Ir(111), with a quarter layer of O in fcc hollows (2×2), surface Ir atom (bonded to 9 Ir, and to N of the adsorbate; 1.1 Å below the adsorbate-free surface's top heavy atom) beside reacted SiH(NMe2)3 (rearranged), coverage 0.98 per nm² by r2SCAN+rVV10 (remark: other products may be lower) → min. Ir-Ir bond distance 2.68 Å, length of the longest iridium–iridium bond 2.76 Å, Ir–N bond length to the adsorbate 2.36 Å